Computed values

r²SCAN run on V12Ga3Sn (space group Pmmm) finished: formation energy from the elements = -0.2 eV atom⁻¹
r²SCAN run on Ti12Nb6Ir (space group R-3) finished: formation energy from the elements = 0.0 eV atom⁻¹
r²SCAN+rVV10 run on C6H4CuNO2 (space group Fdd2) finished: formation energy from the elements = -0.2 eV atom⁻¹
r²SCAN+U run on Rb3CeBr6 (space group P21/c) finished: formation energy from the elements = -2.1 eV atom⁻¹
r²SCAN run on Ti2Pt2In (space group P4/mbm) finished: formation energy from the elements = -0.9 eV atom⁻¹
r²SCAN run on Ag3Mg2RuO6 (space group C2/m) finished: formation energy from the elements = -1.3 eV atom⁻¹
r²SCAN run on Cs3Cr2O8H (space group C2/m) finished: formation energy from the elements = -2.0 eV atom⁻¹
r²SCAN run on Zr4Mo3 (space group P6/mmm) finished: formation energy from the elements = 0.0 eV atom⁻¹